Simulation summary

r²SCAN+rVV10//rev-vdW-DF2 predicts that Al(CH₃)₂_ads + MoOCl₃_ads → Al(CH₃)₂Cl_ads + MoOCl₂_ads over Mo(110) (remark: the same calculation in rev-vdW-DF2 missed its lab check; further bonds break past the saddle) has an activation energy relative to the separately adsorbed reactants of 0.20 eV.
optB88-vdW//rev-vdW-DF2 predicts that the step NH₃* + O* → NH₂* + OH* on Ru(101̄5) with a preadsorbed O coverage of 8.9 nm⁻² (1.35 nm² cell) (remark: the same calculation in rev-vdW-DF2 missed its lab check on clean surfaces' barriers; the layer rearranges into a higher form than its reference, and a lower one may exist; the search may have missed a lower arrangement of the layer) has an activation energy relative to the separately adsorbed reactants of 1.13 eV, a reverse Ea relative to isolated adsorbed products of 1.26 eV and a TS energy shift, covered minus clean surface, gas-referenced of 1.20 eV.